monoclinic InIrS [P2₁/c, #14]
functional: r2SCAN
bulk modulus: 114 GPa